HSE06 on r2SCAN+rVV10 geometries run on T-phase (P42/nmc) HfO2 (112) film with 5 layers of metal ions and vacuum on both sides, indices in the a, b, c = 3.6, 3.6, 5.2 Å setting, adsorbate-free, no symmetry breaking allowed (remark: this method missed its lab check; keeps its phase only while its symmetry is held; the k-mesh can miss a band edge) finished: ionization energy from the bulk VBM averaged over both surfaces = 7.35 eV
HSE06 on r2SCAN+rVV10 geometries run on layered hexagonal (held flat) GaN, clamped to the wurtzite phase's (0001) plane at -1% biaxial strain (remark: not checked against measurements) finished: valence band offset (this phase's VBM minus the wurtzite film's, aligned on the anions) = 0.00 eV, conduction band minimum relative to that of the wurtzite film, aligned at the anions = 0.23 eV
r2SCAN on r2SCAN+rVV10 geometries run on α-cristobalite SiO2(101) with 4.9 Q³ silanols/nm², surface O atom (bonded to H and Si, and to Hf of the adsorbate; level with the adsorbate-free surface's top heavy atom) beside the adsorbed product of the step O-Hf(NEtMe)3* + H → O-Hf(NEtMe)2(NMeCHMe)* + H2 (earlier: Hf(NEtMe)4 binds at O-H and loses NEtMe as HNEtMe), at a coverage of 0.61/nm² (remark: the product may have lower forms; less sure, as electrons probably drifted into a level that the hole pulls down) finished: final-state partial charge on O from Bader analysis, including the charge of the core hole = -0.92 e
rev-vdW-DF2 on r2SCAN+rVV10 geometries run on Ta3N5 glass, reaction Ta-N + H2O → Ta-OH + H-N of one molecule with one Ta-N bond, lowest identified by screening such bonds (remark: barely checked against measurements; a learned potential made the glass; probably about 0.2 eV too low, to judge by coupled cluster on molecules; the search is unsure in glasses with a metal; the molecule may have easier ways to react; the attacked bond doesn't fully break) finished: TS energy (relative to the isolated molecule and bare glass) = -0.23 eV
a collision-limit estimate on ωB97M(2)//PBE0-D3(BJ) run on gas-phase reaction [Pb(OiPr)2]2 → 2 Pb(OiPr)2 (remark: not checked against measurements) finished: maximum possible log10 k∞ at 200 °C, k∞ in s⁻¹ = 1.6, maximum possible log10 k∞ at 300 °C, k∞ in s⁻¹ = 5.0, maximum possible log10 k∞ at 400 °C, k∞ in s⁻¹ = 7.5
hybrid DFT (HSE06) run on zinc blende Ge0.5Si0.5, Bi replacing Ge (BiGe) finished: nearest-neighbour Bi–Si distance, charge state +1 = 2.59 angstrom, Bi displacement from the ideal lattice site, charge state +1 = 0.04 angstrom
r2SCAN with HSE06 band edges + a polaron self-interaction correction run on ordered Hf0.5Zr0.5O2 in No. 4, Al interstitial (Al_i), ordered alloy (remark: a lower state may be missing; a charge may not be stable; the host's gap may be too narrow; the carriers probably lie mostly on the host's atoms) finished: (2+/+) double donor level above the valence band = 4.48 eV, (2+/+) double donor level below the conduction band = 1.23 eV
ωB97M-V//ωB97X-D3(BJ) run on the gas-phase dissociative electron attachment e⁻ + FeO(OH)2 → Fe(OH)2⁻ + O (remark: not checked against measurements; unsure, as CCSD(T) disagrees) finished: thermodynamic threshold (T = 0 K) = 1.41 eV
LAK on r2SCAN geometries run on amorphous In-Ga-Zn oxide (In:Ga:Zn = 2:1:2), O atom (bonded to 1 In and 3 Zn; 2.99 Å from the defect) at an O vacancy (charge +2; the missing O was bonded to 1 Ga and 3 Zn; nearest metals Ga at 2.1 Å, Zn at 2.2 Å, Zn at 2.3 Å, Zn at 2.7 Å and Zn at 3.2 Å) (remark: such values missed their lab check; a learned potential made the glass; includes a lasting rearrangement of the glass) finished: C_Q (e²qQ/h) of ¹⁷O = -1.06 MHz
r2SCAN + harmonic transition-state theory run on unsaturated Si bond (backing atoms Ge, Ge, O) in the vicinity of the boundary between HfO2/SiO2 and Si0.75Ge0.25(001) constrained to the Si in-plane lattice parameter, 0.4 Å into the Si0.75Ge0.25 from interface 4, the lower (001) face of Si0.75Ge0.25 against SiO2, total charge 0, reaction: among the atoms of Si-Cl + H2O, a step that breaks Si-Cl and forms Si-O, Hf-Cl and Cl-H (remark: one path at one site in one model; a more direct path may be much lower; only H's modes are counted, with one too many at the saddle; no tunnelling; not checked against measurements) finished: reverse H/D kinetic isotope effect at 125 °C = 0.6, reverse H/D kinetic isotope effect at 400 °C = 0.7
LC-ωPBE-D3(BJ)/SMD//B3LYP-D4 run on Si–O bond scission in SiF3-OSiH3, a molecular model of SiO2, via acidic hydrolysis with H3O⁺ in water, with 3 extra explicit water molecules and 1 M etchant, via an associative route (remark: this method missed its lab check; probably too high, as the hydronium must stay beside the bond) finished: Δ‡G at 25 °C (greatest increase from the reactants or any preceding local minimum) = 69.6 kJ/mol, log10 of the Eyring rate constant per bond (s⁻¹) at 25 °C and 1 M etchant = 0.6
ωB97M-V//ωB97X-D3(BJ) run on gas-phase ion-pair formation e⁻ + iPrOH → iPr⁺ + OH⁻ + e⁻, parent molecule: isopropanol (remark: not checked against measurements) finished: thermodynamic threshold (T = 0 K) = 9.54 eV
transition-state theory on optB88-vdW//r2SCAN+rVV10 run on disordered RuO2 adlayer on Ru(0001) with surface OH coverage of 3.8 per nm² (model of native RuOx on Ru), reaction O-H* + Hf(NMe2)4 → O-Hf(NMe2)3* + HNMe2 (Hf(NMe2)4 = tetrakis(dimethylamido)hafnium) at a full inhibitor layer of (dimethylamino)trimethylsilane (bound by SiMe3(NMe2) + H* → SiC3H9* + C2H7N; 2.5 per nm²), A = 1.57 nm², P = 10 Pa (remark: not checked against measurements; a surface atom is drawn up, over an unknown barrier; from a constrained structure, not a true saddle; its electronic state is in doubt; one patch of a glass that a learned potential made; the top may be a constrained point on the way into the layer; with estimated vibrations) finished: activation energy for reaction out of the adsorbed state from the Arrhenius equation at 250 °C = 1.11 eV, log10 of the forward rate constant from the adsorbed state (s⁻¹) at 250 °C = -0.7, log10 of the rate constant of the reverse reaction in s⁻¹ at 250 °C = 0.9, log10 of the reactive sticking probability at 250 °C = -12.0
TASK run on O vacancy in the vicinity of the a-In3GaZn2O8/a-HfO2 interface, at a depth of 0.7 Å in amorphous In3GaZn2O8 from interface 2, with 1 Hf and 3 In nearest neighbors (remark: one site in one model; one charge is only metastable; the glass itself may hold the carrier; not converged with the cell's size; a lower structure may be missing; the same calculation in HSE06 missed its lab check) finished: defect level (+2/+1) above EV of a-In3GaZn2O8 = 2.33 eV
ωB97X-D3(BJ) run on gaseous ZrF(OH), name: fluoro(hydroxo)zirconium (remark: a ground state's spin is unsure) finished: harmonic vibrational wavenumber (mode 1 of 6, in increasing order) = 93 cm^-1, harmonic vibrational wavenumber (mode 2 of 6, in increasing order) = 385 cm^-1, harmonic vibrational wavenumber (mode 3 of 6, in increasing order) = 416 cm^-1, harmonic vibrational wavenumber (mode 4 of 6, in increasing order) = 617 cm^-1, harmonic vibrational wavenumber (mode 5 of 6, in increasing order) = 692 cm^-1, harmonic vibrational wavenumber (mode 6 of 6, in increasing order) = 3998 cm^-1
RPBE//rev-vdW-DF2 run on CHCHCHCC(ads) → CHCHCH(ads) + C2(ads) on δ-Ni2Si(100) with Ni termination, axes b < a < c finished: activation energy (Ea) relative to the adsorbed reactant state = 1.22 eV
r2SCAN ΔSCF on r2SCAN+rVV10 geometries run on Ru(0001) surface with a 1/4 ML p(2×2) oxygen adlayer in hcp hollow sites, Cl atom (in Cl2Si; bonded to Si) of reacted SiCl4 (split into Cl2Si (on O and Ru) and 2 × Cl (on Ru)), at a coverage of 0.99/nm² (remark: its lab check passed, but had no case like this; other products may be lower) finished: Cl 2p3/2 core-level binding energy (CLBE, Fermi-level reference, aligned to one measured peak) = 198.93 eV
ωB97M-V//ωB97X-D3(BJ) run on the gas-phase dissociation AlMe2(iBu)⁻ → AlMe2⁻ + iBu (remark: not checked against measurements; the ion is at best metastable) finished: energy change on dissociation at 0 K = 2.40 eV
RPBE run on Al self-diffusion along the Σ9 (114)[1-10] symmetric tilt grain boundary in fcc Al (remark: the same calculation in r2SCAN missed its lab check) finished: Ea along [1-10], with any defect formation energy included = 0.47 eV, Ea along [22-1], with any defect formation energy included = 1.07 eV, activation energy in the easiest direction minus the bulk value = -0.77 eV
LC-ωPBE-D3(BJ)/SMD//B3LYP-D4 with no outer waters run on anation of [MoF4(H2O)2]⁻ by F⁻ to [MoF5(H2O)]²⁻ in aqueous media (leaving group H2O) (remark: the same calculation in ωB97M-V/SMD missed its lab check; the method's mean absolute error on like measurements is 8.8 log units) finished: log₁₀ K_bind (25 °C) = 10.2
LAK ΔSCF on r2SCAN geometries run on TaN(001)/a-SiO2/TaN(001) stack with 4.0 extra O atoms per nm², N atom (bonded to 6 Ta at 1.98 to 2.79 Å; 1.6 Å into the electrode from the electrode's outer plane) in a stack (remark: atoms' shifts narrowly missed their lab check; one small model of the interface) finished: N 1s core-electron binding energy (CEBE) from the Fermi level, with one-line calibration to experiment = 397.49 eV, N 1s chemical shift from the mean binding energy in the electrode interior = -0.51 eV
harmonic transition-state theory on rev-vdW-DF2 run on *Al(C2H5)F → *Al(C2H5) + *F on Al3Ti(110) (Al-terminated) (remark: this method missed its lab check on barriers) finished: log10 kf(200 °C) in s⁻¹ = 7.6, log10 kf(300 °C) in s⁻¹ = 8.5, log10 kf(400 °C) in s⁻¹ = 9.2, lg(k_rev/s⁻¹) at 300 °C, site-normalised, unit coverages = 11.8
r2SCAN-D4//ωB97X-D3(BJ) run on the gas-phase reaction HCl + cyclo[NHSiH2NHSiH2] → NH2SiH2NHSiH2Cl, second reactant: a molecular model of a silazane ring of two Si; surface modeled: silicon nitride (remark: not checked against measurements; a structure keeps a stray imaginary mode) finished: Δ‡H at 298 K (singlet PES, referenced to separated reactants) = 14.3 kJ/mol
r2SCAN-D4/SMD//B3LYP-D4 run on aqueous Si(OH)3-OSiH3 + HF + H3O⁺ reaction (Si–O cleavage, SiO2 cluster model), 3 additional explicit water molecules, 1 M preassociated etchant, associative pathway (remark: this method missed its lab check) finished: relative free energy of the product complex (PC) at 25 °C, with the sum of the isolated reactants set to zero = 12.6 kJ/mol
HSE06 on r2SCAN geometries run on amorphous In-Ga-Zn oxide (In:Ga:Zn = 4:2:3), O atom (bonded to 2 In and 1 Ga at 1.86 to 2.10 Å), defect-free, quenched sample 6 (remark: such values missed their lab check; a learned potential made the glass) finished: C_Q (e²qQ/h) of ¹⁷O = 4.99 MHz
transition-state theory on rev-vdW-DF2//r2SCAN+rVV10 (no better than guessing on published processes) run on bare Co(0001) versus amorphous SiO2 with 4.1 OH per nm², initial uptake of MoCl5 after the inhibitor acetylacetone (enol) (100 Pa; a layer with a one-molecule gap in each cell wherever it stays), precursor at 10 Pa (remark: this method missed its lab check on sticking probabilities; first steps on ideal surfaces, not a film's selectivity; one patch of a glass that a learned potential made; the slab has a lower form; this approach missed its lab check on selectivity; uptake on Co(0001) may be too high; uptake on SiO2 may be too low) finished: log10 of the uptake selectivity for Co(0001) over SiO2 (ratio of rates) at 250 °C = 2.0, log10 of the uptake selectivity for Co(0001) over SiO2 (ratio of rates) at 400 °C = 2.5, log10 of the uptake selectivity for Co(0001) over SiO2 (ratio of rates) at 550 °C = 2.8
DFT (r2SCAN) run on non-crystalline In-Zn oxide of metal composition In:Zn = 1:1, O atom (bonded to 2 In and 2 Zn; 3.82 Å from the defect) at interstitial H (charge -1; as a hydroxyl; nearest metals Zn at 2.4 Å, Zn at 2.6 Å, Zn at 2.7 Å, Zn at 2.7 Å and Zn at 2.9 Å) (remark: such values missed their lab check; a learned potential made the glass; it may ionize in a larger cell; metals trap two of the electrons, and in HSE06 such forms are almost never as stable as charge +1; includes a lasting rearrangement of the glass) finished: C_Q (e²qQ/h) of ¹⁷O = -1.32 MHz, EFG tensor asymmetry = 0.47
DD-PBE0 run on H_i in a-In-Ga-Zn-O (In:Ga:Zn = 1:3:2), 168-atom model no. 2, EF = E_CBM, chemical potential from ½H2 (remark: a learned potential made the glass; not checked against measurements) finished: minimum formation energy among the sites for charge +1 = -0.21 eV, E_form at the most stable site (q = -1, hydride only for q = -1) = 0.12 eV
CCSD(T)//ωB97X-D3(BJ) run on gaseous TaMe2, name: dimethyltantalum (remark: not checked against measurements; spin-contaminated; a ground state's spin is unsure) finished: adiabatic EA = 0.63 eV
DFT (r2SCAN) run on non-symmetric (9 2 -1)/(-4 3 -19) boundary between C11b WSi2 crystallites misoriented by 88° (remark: not checked against measurements) finished: γGB = 2.33 J/m²
DFT-PBEsol run on wurtzite ZnO with Mg on 50% of the cation sites, (0001) film at +2% biaxial strain, one quasi-random Zn24Mg24O48 cell (remark: the same calculation in r2SCAN+rVV10 missed its lab check) finished: ion-clamped dielectric constant perpendicular to c = 3.78, high-frequency relative permittivity ε∞ along c = 3.88
HSE06 on r2SCAN geometries run on amorphous In-Ga-Zn-O (In:Ga:Zn = 3:1:2), O atom (bonded to 2 In, 1 Ga and 1 Zn at 1.82 to 2.62 Å), undefected host, quenched structure no. 6 (remark: such values missed their lab check; a learned potential made the glass) finished: C_Q (e²qQ/h) of ¹⁷O = 4.43 MHz